First-principles data

## N4Ta2Zn (I4_1/amd), lithium on the zinc site, 1 in every 4 substituted
MACE-MPA-0 (machine-learned potential) results
substitution energy: -0.50 eV

## Ag3In4Sn (P3m1), lead on the tin site, 1 in every 4 substituted
r2SCAN+SOC results
remark: doubtful: it includes the strain energy of another functional's geometry
substitution energy: -0.11 eV

## CrH6Sc2 (Fm-3m), molybdenum on the chromium site, 1 in every 4 substituted
r2SCAN+rVV10 results
substitution energy: 0.30 eV

## Mo14TaW (P4/mmm), hafnium on the molybdenum site (site 3 of 5), 1 in every 28 substituted
HSE06 hybrid DFT results
substitution energy: -0.25 eV

## YbCuAl2 (C2/m), Sc substituting for Yb (20-fold site), 1 in 9
N12 results
remark: doubtful: it includes the strain energy of another functional's geometry
substitution energy: 0.30 eV

## TiAl3-type InPd3 (I4/mmm), arsenic on the indium site, 1 in every 8 substituted
MACE-MPA-0 (machine-learned potential) results
substitution energy: 0.80 eV

## Ge5Si (P21), Sn substituting for Ge (site 2 of 5), 1 in 20
PET-MAD-S 1.6 (machine-learned potential) results
substitution energy: 0.40 eV

## AsBePSn (Cc), aluminum on the beryllium site, 1 in every 8 substituted
DFT (PBEsol) results
substitution energy: 0.37 eV